r²SCAN run on BaO3Ti (P4mm), tetragonal perovskite cell, (010) plane sheared in [101], only that shear stress nonzero (remark: in r2SCAN the structure is unstable, or nearly so, even before it's strained) finished: change in volume when sheared to 1.4% strain = 0.4 %
r²SCAN run on GaSb (F-43m), (111)[11-2] shear superimposed on a constant hydrostatic tensile stress of 2 GPa, other stress components relaxed, stress and strain relative to the hydrostatic state finished: change in volume when sheared to 21% strain = -0.5 %, change in volume when sheared to 24.5% strain = -0.9 %, change in volume when sheared to 28% strain = -1.4 %, change in volume when sheared to 31.5% strain = -2.1 %, change in volume when sheared to 35% strain = -2.8 %, change in volume when sheared to 38.5% strain = -3.7 %
r²SCAN run on NNb (Fm-3m), hydrostatic tensile loading (remark: in r2SCAN the structure is unstable, or nearly so, even before it's strained) finished: engineering volume strain εV at a direction-averaged linear strain of 12% = 40.5 %, engineering volume strain εV at a direction-averaged linear strain of 14% = 48.2 %, engineering volume strain εV at a direction-averaged linear strain of 16% = 56.1 %, engineering volume strain εV at a direction-averaged linear strain of 18% = 64.3 %, engineering volume strain εV at a direction-averaged linear strain of 20% = 72.8 %
r²SCAN run on TaAl3 (I4/mmm), D022 structure, in uniaxial strain normal to (100), lateral lattice held finished: volume change at 1.2% tensile strain = 1.2 %, volume change at 3% tensile strain = 3.0 %, volume change at 6% tensile strain = 6.0 %, volume change at 9% tensile strain = 9.0 %, volume change at 12% tensile strain = 12.0 %, volume change at 15% tensile strain = 15.0 %
r²SCAN run on HfSi2 (Cmcm), C49, cell axes c < a < b, shear loading in the (100)[001] system with the other stress components held at zero finished: change in volume when sheared to 1.4% strain = 0.0 %, change in volume when sheared to 3.5% strain = 0.2 %, change in volume when sheared to 7% strain = 0.7 %, change in volume when sheared to 10.5% strain = 1.6 %
r2SCAN+rVV10 run on S2Zr (P-3m1), 1T polytype, uniaxial tension along [0001], all other stress components relaxed finished: volume change at 12.5% tensile strain = 12.2 %, volume change at 15% tensile strain = 14.7 %
r²SCAN run on KO3Ta (Pm-3m), cubic perovskite, ideal tensile test along [110], cell free to relax under zero stress in the other components (remark: run without spin, though a magnetic state lies lower at the highest stress; past the first instability in r2SCAN) finished: volume change at 30% tensile strain = 20.6 %, volume change at 32.5% tensile strain = 22.9 %, volume change at 35% tensile strain = 25.2 %, volume change at 37.5% tensile strain = 27.4 %, volume change at 40% tensile strain = 29.8 %, volume change at 42.5% tensile strain = 31.8 %
r²SCAN run on Al3Nb (I4/mmm), D0₂₂, uniaxial deformation normal to (110) with the transverse lattice clamped finished: volume change at 18% tensile strain = 18.0 %, volume change at 21% tensile strain = 21.0 %, volume change at 24% tensile strain = 24.0 %, volume change at 27% tensile strain = 27.0 %